According to PBE0-D3(BJ), the gas-phase reaction GaMe(OMe)2 → Ga(OMe)2 + Me has an initial-state Ga-C bond length for the ligand that is lost of 1.933 Å, a Wiberg-Mayer bond order to the leaving group (total) of 0.90, a relaxed force constant of the bond that breaks of 251 N/m, a Q_Bader(L), L = leaving ligand, reactant geometry of -0.34 e and a De to unrelaxed fragments of 361 kJ/mol.
According to rev-vdW-DF2, Co(PF3)2 on Co/Si-terminated CoSi(100) (remark: a bond is so stretched that an adsorbate may be little more than its pieces; some starts fell apart, so it may be short-lived) has a closest Co(ads)–Si(surf) contact of 2.17 Å, a shortest bond from adsorbate Co to surface Co of 2.54 Å, a closest P(ads)–Co(surf) contact of 2.04 Å, a r(Co–P) within the adsorbate of 2.73 Å and a largest F-P bond length inside the adsorbate of 1.64 Å.
At the DD-PBE0 level, an O vacancy that has trapped two H in amorphous Ga–Zn oxide of composition Ga:Zn = 1:2 (site-averaged value) (remark: a learned potential made the glass; not checked against measurements) shows a reaction energy per H for filling the vacancy from H2 gas (negative = favorable), charge state 0 when empty and 0 when filled, Fermi level at the CBM of -0.03 eV and a reaction energy per H for filling the vacancy from H2 gas (negative = favorable), charge state +2 when empty and 0 when filled, Fermi level at the CBM of -0.98 eV.
According to vdW-DF2, Sn(NMe2)4 adsorbed on bare RuAl(110) (coverage 1.00 per nm², reacted: split into SnC6H18N3 (on Al and Ru) and C2H6N (on Al and Ru), 1 Sn-N bond opened) (remark: the same calculation in r2SCAN+rVV10 missed its lab check; other products may be lower) has an energy change on reactive adsorption of the gas-phase molecule (negative if exothermic) of -2.94 eV.
At the rev-vdW-DF2//r2SCAN+rVV10 level, the reaction [CH3O3S]* + MoCl5 → Cl* + [CH3O3S]MoCl4* at a full inhibitor layer of methanesulfonic acid (bound by MeSO3H → CH3SO3* + ½ H2; 5.9 per nm²) on pristine Mo(110) (surface cell area 1.54 nm²) (remark: not checked against measurements; from a constrained structure, not a true saddle; includes a rearrangement of the surface; the top may be a constrained point on the way into the layer) shows a transition-state level, with the zero of energy at the separated reactants of 0.16 eV.
At the HSE06 level, Pb on Se's site in free-standing monolayer 2H-WSe2 (remark: such sites, shapes and spins missed their lab check) shows a net spin polarization N_↑ − N_↓ in the +1 charge state of 1 μB, a d(Pb–W) to the nearest neighbour at q = +1 of 3.12 Å, a QB(Pb) at q = +1 of 0.62 e, a net spin polarization N_↑ − N_↓ in the 0 charge state of 2 μB, a d(Pb–W) to the nearest neighbour at q = 0 of 3.05 Å and a QB(Pb) at q = 0 of 0.46 e.
According to HSE06-D3//r2SCAN+rVV10, atomic N adsorbed on α-cristobalite SiO2(101) with 2.4 OSiMe3 and 2.4 OH per nm² (coverage of 0.61 × 10¹⁴ cm⁻²) (remark: not checked against measurements; one of several forms of this termination; at best metastable, as a reacted form is lower in r2SCAN+rVV10) has an Ead (negative values indicate attraction to the surface) of -0.10 eV and an adsorption energy with respect to 1/2 N2(g) of 4.80 eV.
At the rev-vdW-DF2 level, the surface reaction AlHBr* → AlH* + Br* on the Al-terminated γ-TiAl(110) surface (remark: this method puts whole depositions too far uphill) shows a ΔE_rxn (species adsorbed separately) of 0.12 eV.
At the r2SCAN level, Cr on Zn's site in ZnInGaO4 (R3m) shows a Bader charge of the Cr atom in charge state +4 of 2.23 e, a Bader charge of the Cr atom in charge state +3 of 2.14 e, a Bader charge of the Cr atom in charge state +2 of 2.02 e and a Bader charge of the Cr atom in charge state +1 of 1.83 e.
At the HSE06 at r2SCAN's lattice level, a complex of an interstitial lithium atom and zinc at a substitutional site (Li_i–Zn_Si) in c-silicon (q = -1, C3v) shows a length of the Li–Zn bond at the defect center in a supercell of 64 lattice sites with single-k-point sampling of 2.339 Å.
At the r2SCAN+rVV10 level, CHF3 adsorbed on hydroxylated bixbyite Y2O3(111), with 3.1 bridging OH per nm² (coverage 0.52 per nm², intact) shows a net charge of the adsorbed species by Bader partitioning of -0.06 e and a vacuum level shift ΔE_vac due to adsorption of 0.24 eV.
At the r2SCAN+rVV10 level, the reaction Ga* + 3 F* + 3 SiCl4(g) → GaCl3(g) + 3 SiFCl3(g) at the added Ga atom (originally bonded to 6 F) on GaF3(01-12) surface with one added formula unit of GaF3 (2.01 nm² supercell) (remark: this method missed its lab check on which materials etch) shows an overall energy of reaction per atom etched of 0.23 eV.
At the PBEsol level, an ordered substitutional alloy with Ga occupying 1/2 of the Al sites in aluminum nitride (P63mc, no. 186) (wurtzite phase, neutral AlGaN2 cell with P3m1 symmetry, Ga ordered in complete (0001) layers, under uniaxial tensile stress along [0001]) shows a true stress σ at a tensile strain of 1% of 3.43 GPa, a true stress σ at a tensile strain of 2.5% of 8.61 GPa, a true stress σ at a tensile strain of 5% of 17.1 GPa, a true stress σ at a tensile strain of 7.5% of 24.7 GPa, a true stress σ at a tensile strain of 10% of 31.2 GPa and a true stress σ at a tensile strain of 12.5% of 35.7 GPa.
At the HSE06 on r2SCAN+rVV10 geometries level, C_N at the 180° (21-30) domain wall in wurtzite AlN (charge state -1, one defect per 82 Å² of an IDB* kinked every 2½ cells, wall step displacing the kinks, +2% biaxial strain perpendicular to the polarization) (remark: not checked against measurements; uncorrected for its images' field, which can attract the wall) shows an Ea for the wall step through the defect, easier direction of 0.668 eV, an Eb (wall step through the defect, harder direction) of 0.669 eV, a highest overall energy barrier for domain-wall motion past the defect in the easier direction of 0.849 eV and an Ea for domain-wall motion past the defect (overall, hard direction) of 0.861 eV.
According to r2SCAN-D4//ωB97X-D3(BJ), gaseous Pt(O2CH) (name: (formato)platinum) (remark: not checked against measurements) has an IE_ad of 8.49 eV, an EA_v of 1.82 eV, an EA_ad (rearranged anion structure) of 2.34 eV and a vertical detachment energy of the isomerized anion of 2.82 eV.
At the RPBE//rev-vdW-DF2 level, *CH2C(CH2)CH2O → *CH2C(CH2)CHO + *H over Ru(0001) (remark: not checked against measurements) shows a ΔE_rxn (species adsorbed separately) of -0.43 eV.